First-principles data

With WC, we obtain for Fe replacing Si in α-cristobalite silicon dioxide (P4_12_12, no. 92) (25% Fe-doped) a total magnetic moment per cell of 4 μB and a largest local spin magnetic moment μ_spin of 2.783 μB.
With r2SCAN+D3(BJ), we obtain for a neutral vacancy on the P sublattice in ZnPVO5 (C2/c, no. 15) (32-site supercell, all Δμ = 0 relative to the elemental phases) an energy of formation of 5.06 eV.
Calculations on a (10-11) surface slab of Cu2LaP2 (~12 Å thick, indexed on the ordered crystal's axes, outermost La replaced by Zr) with HSE06 yield a WF of 5.11 eV.
With r2SCAN, we obtain for C substituting for N (site 1 of 2) in Al5N4As (Cm) (1 in 12) a unit cell dimension a of 5.602 Å, a length of lattice vector b of 16.71 Å, a lattice parameter c of 3.175 Å, a mean dopant–neighbour distance over the 4 closest atoms of 1.929 Å and a volume change per atom of 1.108 %.
With HSE06, we obtain for the (100) surface plane of CuCo2Zr2 (P4/mbm, no. 127) (13.2 Å thin film) (remark: doubtful: it includes the strain energy of another functional's geometry) a surface energy per unit area of 2.00 J/m^2.
Calculations on a neutral O interstitial in Ga4P3As (Cc, no. 9) (32 atoms/cell) with PBEsol+D3(BJ) yield a calculated largest eigenvalue gap in the neighborhood of the Fermi level of 1.082 eV and a calculated highest occupied to lowest unoccupied eigenvalue gap of 1.082 eV. As measured, GaP0.75As0.25 (alloy, F-43m) has a band gap of 2.12 eV (300 K, indirect, single-crystal epitaxial film, optical measurement).
With PBEsol, we obtain for the (10-11) surface of Ta7Rh6 (R-3m) (4.4 Å film) a surface energy per unit area of 2.92 J/m^2.
Calculations on the (11-20) surface plane of ScYRb2S4 (P-3m1, no. 164) (9.8 Å thin film) with BEEF-vdW yield a calculated minimum vertical band gap of 1.846 eV.
With r2SCAN, we obtain for Sc2Cu2Zn (P4/mbm) an enthalpy of formation of -0.27 eV per atom.
With r2SCAN+D3(BJ), we obtain for stage-1 LiC6 (remark: doubtful: it includes the strain energy of another functional's geometry) an enthalpy of formation of -0.11 eV per atom.
Calculations on Ga replacing Zn in In3ZnAg3 (P6_3/mmc, no. 194) (substituted fraction x = 1/4) with LDA yield a density of electronic states g(E) within roughly 0.4 eV on either side of the Fermi level of 0.341 states/eV per atom.
Calculations on K2FrAs (Fm-3m, no. 225) with r2SCAN+D4 yield a cell volume per atom of 36.2 Å³/atom.